DFT results

crystal & symmetry & case & method & result \\
\hline
Sb2Te & P-3m1 & - & r²SCAN+rVV10 & volume 30.0 Å³ per atom \\
YSiI & P$\bar{3}$m1 & wavelength: 633, thickness: 10 & PBE, from the optical spectrum & plasma energy of the free electrons 3.73 eV \\
Ru$_2$MgY$_2$ & Immm & - & r2SCAN meta-GGA & share of sunlight that a flat surface absorbs 42 %; plasmonic quality −ε1/ε2 at 633 nm 0.10; reflectance at 633 nm 55 %; transmittance of daylight through a film 10 nm thick 27 %; contrast of the reflectance between polarisations at 633 nm 12 points; ratio of the second-greatest to the greatest of the three principal plasma energies 0.68 \\
AgRb$_3$CsSb & Cmcm & - & r2SCAN meta-GGA & magnetic moment 0.00 μB per atom \\